Computed values

Crystal  System  Method  Remark  Result
In-Ga-Zn oxide (amorphous, 5:1:6 metal atomic ratio)  Zn atom (bonded to 4 O; 2.95 Å from the defect) at interstitial H (charge -1; as a hydroxyl; nearest metals Zn at 2.3 Å, Zn at 2.4 Å, Zn at 2.8 Å, Zn at 2.8 Å and In at 2.8 Å)  HSE06 on r2SCAN geometries  such values missed their lab check; a learned potential made the glass; it may ionize in a larger cell; metals trap two of the electrons, and in HSE06 such forms are almost never as stable as charge +1; includes a lasting rearrangement of the glass  ⁶⁷Zn C_Q 26.1 MHz
amorphous InGaZnO4 (cooled at 3 K/ps)  Zn atom (bonded to 4 O at 1.94 to 2.09 Å), defect-free, quenched sample 4  r2SCAN with semicore states  such values missed their lab check; a learned potential made the glass  ⁶⁷Zn C_Q 31.9 MHz
In-Ga-Zn oxide (amorphous, 3:1:2 metal atomic ratio)  Zn atom (bonded to 4 O at 1.98 to 2.01 Å), no defects, quench #2  r2SCAN  such values missed their lab check; a learned potential made the glass  ⁶⁷Zn C_Q -15.5 MHz; asymmetry parameter of the nuclear quadrupole interaction 0.16
In-Ga-Zn oxide (amorphous, 2:2:1 metal atomic ratio)  Zn atom (bonded to 4 O at 1.91 to 2.02 Å), no defects, quench #3  r2SCAN with semicore states  such values missed their lab check; a learned potential made the glass  ⁶⁷Zn C_Q 22.2 MHz
In-Ga-Zn oxide (amorphous, 1:1:4 metal atomic ratio)  Zn atom (bonded to 4 O; 3.13 Å from the defect) at interstitial H (charge -1; as H on metal; nearest metals Zn at 1.6 Å, Zn at 2.0 Å, Zn at 2.5 Å, Zn at 2.7 Å and Zn at 3.1 Å)  r2SCAN  such values missed their lab check; a learned potential made the glass; usually not the lowest form at this charge  ⁶⁷Zn C_Q -17.8 MHz; asymmetry parameter of the nuclear quadrupole interaction 0.68
In-Ga-Zn oxide (amorphous, 1:3:6 metal atomic ratio)  Zn atom (bonded to 4 O at 1.87 to 2.08 Å), no defects, quench #1  r2SCAN  such values missed their lab check; a learned potential made the glass; the sign means little, as η is near 1  ⁶⁷Zn C_Q 24.7 MHz; asymmetry parameter of the nuclear quadrupole interaction 0.94
amorphous oxide of Ga and Zn in the atomic ratio 1:5  Zn atom (bonded to 4 O; 3.09 Å from the defect) at interstitial H (charge -1; as a hydroxyl; nearest metals Zn at 2.2 Å, Ga at 2.3 Å, Zn at 2.5 Å, Zn at 2.6 Å and Zn at 2.7 Å)  r2SCAN  such values missed their lab check; a learned potential made the glass; metals trap two of the electrons, and in HSE06 such forms are almost never as stable as charge +1; includes a lasting rearrangement of the glass  ⁶⁷Zn C_Q 13.0 MHz; asymmetry parameter of the nuclear quadrupole interaction 0.70
In-Ga-Zn oxide (amorphous, 1:1:2 metal atomic ratio)  Zn atom (bonded to 4 O; 3.11 Å from the defect) at interstitial H (charge -1; as a hydroxyl; nearest metals Ga at 2.5 Å, In at 2.7 Å, Ga at 2.8 Å, In at 3.0 Å and Zn at 3.1 Å)  HSE06 on r2SCAN geometries  such values missed their lab check; a learned potential made the glass; the structure isn't a minimum in HSE06; metals trap two of the electrons, and in HSE06 such forms are almost never as stable as charge +1; includes a lasting rearrangement of the glass  ⁶⁷Zn C_Q -14.1 MHz